Computed values

Within hybrid DFT (HSE06), the point defect As_Si in sinoite (disilicon dinitride oxide) (remark: this method missed its lab check) is found to have a max. stable charge state q of 1 e.
The point defect Mg_Ga in monoclinic gallia (q = -1 defect at the Ga(oct) position) was studied in DFT (r2SCAN), where its on-site spring constant k_min of magnesium in the most compliant direction equals 9.6 eV/Å², its Mg self-force constant in the principal direction of intermediate stiffness equals 13.4 eV/Å² and its on-site force constant of Mg along the stiffest direction equals 13.8 eV/Å².
An O atom (neighbours Ga at 1.91 Å (which has 4 O), Zn at 2.01 Å (4 O), Zn at 2.02 Å (4 O), In at 2.47 Å (6 O)) in amorphous 3:1:1 indium-gallium-zinc oxide (no defects, quench #1, broadening = 1 eV, energy calibrated to expt. ZnO peak) was studied in r2SCAN with a full core hole (remark: such values missed their lab check; a learned potential made the glass), where its O K-edge absorption onset at a cross section of 0.25 Mb equals 532.14 eV, its centroid energy of the O K-edge absorption spectrum between 528 and 548 eV equals 538.30 eV, its energy of the 1st of 3 peaks in the oxygen K-edge X-ray absorption spectrum equals 534.3 eV, its energy position of oxygen K-edge XANES peak 2 of 3 equals 536.0 eV and its energy position of peak 3 of 3 in the O K-edge absorption spectrum equals 543.0 eV.
Within DFT (r2SCAN), silicon-doped wurtzite Al₀.₇₅Sc₀.₂₅N (6.25% of the cation sites) with 2.08% compensating cation vacancies ((0001)-oriented film at -1% biaxial strain, single Al₃₂Sc₁₂Si₃N₄₈ special quasirandom structure, monodomain) (remark: the same calculation in r2SCAN+rVV10 missed its lab check) is found to have a d33,f along the film normal of 6.99 pm/V.
polar orthorhombic (Pca21) Hf0.5Zr0.5O2 with Mg on 3.12% of the cation sites and compensating vacancies on 1.56% of the O sites ((111) film at +2% biaxial strain, one quasi-random Zr16Hf15MgO63 cell, uniform polarization reversal with oxygen crossing the cation planes, through Pbcm) was studied in DFT-LDA (remark: not checked against measurements), where its ferroelectric switching energy barrier equals 155.4 meV per formula unit, its energy difference between the reversed and initial states at fixed dopant positions equals -1.3 meV per formula unit and its switched charge density along c divided by two (P_s) equals 69.0 μC/cm2.
A surface Hf atom (bonded to 6 O, and to O of the adsorbate; 3.0 Å below the adsorbate-free surface's top heavy atom) beside intact adsorbed H2O2 on amorphous HfO₂ with a surface OH density of 6.7 nm⁻² (0.84 nm⁻² coverage) was studied in HSE06 ΔSCF on r2SCAN+rVV10 geometries (remark: its lab check passed, but had no case like this; one small patch, and a learned potential made the glass; its calibration, in a metal, may not carry over; less sure for a transition metal in a compound), where its Hf 4f7/2 binding energy (referenced to the vacuum level of the adsorbate-free surface, calibrated to one measured line) equals 20.90 eV.
Within PBE0-D3(BJ)//ωB97X-D3(BJ), the gas-phase ion-pair formation e⁻ + NiCpH → NiCp⁺ + H⁻ + e⁻ (remark: not checked against measurements) is found to have an E_th (thermochemical, 0 K) of 8.99 eV.
bulk InP (F-43m) in which 3.7% of the indium sites are occupied by beryllium (impurity density 7.3×10²⁰ cm⁻³) (without spin-orbit coupling, r2SCAN+rVV10 cell size and shape kept as before doping, periodically spaced neutral dopants) was studied in LAK on r2SCAN geometries (remark: not checked against measurements), where its zone-folding-corrected Fermi velocity ratio v_F(doped)/v_F(undoped band) equals 0.97, its Bloch character of the unfolded band at the Fermi energy equals 98 %, its beryllium admixture in the band at the Fermi energy equals 0.5 % and its replaced-atom character of the undoped band at the Fermi surface equals 1.0 %.